{"formula": "orthorhombic Mn2SnS4", "sg": "Cmmm", "xc": "PET-OMat-S (machine-learned potential)", "ΔE_f [eV atom⁻¹]": -0.5}
{"formula": "Ta2V3W", "sg": "R-3m", "xc": "OFR2", "ΔE_f [eV atom⁻¹]": -0.2}
{"formula": "cubic CsTaF3", "sg": "Pm-3m", "xc": "PBEsol+D3(BJ)-ATM", "ΔE_f [eV atom⁻¹]": -1.9}
{"formula": "NbPtCu", "sg": "P-6m2", "xc": "r²SCAN+SOC", "ΔE_f [eV atom⁻¹]": -0.4}
{"formula": "cubic PtGeSi", "sg": "F-43m", "xc": "DFT (PBEsol)", "ΔE_f [eV atom⁻¹]": -0.1}
{"formula": "hexagonal Pt5In", "sg": "P-62m", "xc": "RPA@r²SCAN", "ΔE_f [eV atom⁻¹]": -0.2}
{"formula": "monoclinic Ga2AlN2P", "sg": "Cm", "xc": "hybrid DFT (HSE06)", "ΔE_f [eV atom⁻¹]": -0.6}
{"formula": "tetragonal MnPt5Fe2", "sg": "I4/mmm", "xc": "BEEF-vdW", "remark": "not the ground state", "ΔE_f [eV atom⁻¹]": -0.2}